low-density a-InGaZnO4 (ρ = 5.53 g/cm³), Zn atom (bonded to 4 O; 2.40 Å from the defect) at interstitial H (charge -1; as a hydroxyl; nearest metals Zn at 2.4 Å, Zn at 2.5 Å, Zn at 2.6 Å, In at 3.3 Å and Ga at 3.4 Å) by LAK on r2SCAN geometries (remark: such values missed their lab check; a learned potential made the glass; it may ionize in a larger cell; metals trap two of the electrons, and in HSE06 such forms are almost never as stable as charge +1; includes a lasting rearrangement of the glass; the sign means little, as η is near 1) → ⁶⁷Zn C_Q -14.3 MHz